Calculated properties

## an extra Fe atom in hydrogenated amorphous silicon nitride (SiN:H) with 20% H, charge 0, mean over cells
r²SCAN results
remark: not checked against measurements; the glass is a bond-switching model; the glass settles at the lowest site, which raises the barrier; a lower path may be missing; the guest binds to a flaw of the glass in some cells
effective migration barrier over 10 Å, measured from the lowest site: 2.68 eV

## an extra Ir atom in amorphous La2O3, charge +1, mean over cells
HSE06 on r2SCAN geometries results
remark: not checked against measurements; a learned potential made the glass; the glass settles at the lowest site, which raises the barrier
effective migration barrier over 10 Å, measured from the lowest site: 4.13 eV

## Al interstitial in hydrogenated amorphous silicon (a-Si:H, 10 at.% H), charge +1, mean over cells
PBEsol on r2SCAN geometries results
remark: not checked against measurements; a learned potential made the glass; a saddle is unconfirmed; may be too low, as a lower state was found; a lower path may be missing
effective migration barrier over 10 Å, measured from the lowest site: 1.49 eV

## single interstitial Ni atom in a-MgSiO₃, charge 0, mean over cells
r²SCAN results
remark: not checked against measurements; a learned potential made the glass
effective migration barrier over 10 Å, measured from the lowest site: 1.63 eV

## single interstitial Ir atom in a-Na₂Si₂O₅, charge 0, mean over cells
r2SCAN+rVV10 on r2SCAN geometries results
remark: not checked against measurements; a learned potential made the glass
effective migration barrier over 10 Å, measured from the lowest site: 2.64 eV

## single interstitial Co atom in a-MgAl₂O₄, charge 0, mean over cells
HSE06 on r2SCAN geometries results
remark: not checked against measurements; a learned potential made the glass; charge or spin leaves the guest in some cells; an electronic state is unsure
effective migration barrier over 10 Å, measured from the lowest site: 2.10 eV

## single interstitial Ag atom in a-LaAlO₃, charge +1, mean over cells
r²SCAN results
remark: not checked against measurements; a learned potential made the glass
effective migration barrier over 10 Å, measured from the lowest site: 1.98 eV

## single Ag impurity atom in H-free SiOC glass with 9% C, charge +1, mean over cells
HSE06 on r2SCAN geometries results
remark: not checked against measurements; the glass is a bond-switching model
effective migration barrier over 10 Å, measured from the lowest site: 0.52 eV

## single interstitial La atom in a-ZrO₂, charge +3, mean over cells
r²SCAN results
remark: not checked against measurements; a learned potential made the glass; a lower path may be missing
effective migration barrier over 10 Å, measured from the lowest site: 6.05 eV

## an extra K atom in amorphous ZnSnO3, charge +1, mean over cells
r²SCAN results
remark: not checked against measurements; a learned potential made the glass
effective migration barrier over 10 Å, measured from the lowest site: 2.59 eV

## single interstitial Sc atom in a-La₂O₃, charge +3, mean over cells
r2SCAN+rVV10 on r2SCAN geometries results
remark: not checked against measurements; a learned potential made the glass; a saddle is unconfirmed; a lower path may be missing; the glass settles at the lowest site, which raises the barrier
effective migration barrier over 10 Å, measured from the lowest site: 8.71 eV

## an extra Ir atom in amorphous sp²-bonded BN, charge 0, mean over cells
HSE06 on r2SCAN geometries results
remark: not checked against measurements; the glass is a bond-switching model; the guest binds to a flaw of the glass in some cells; the glass settles at the lowest site, which raises the barrier; a lower path may be missing
effective migration barrier over 10 Å, measured from the lowest site: 2.91 eV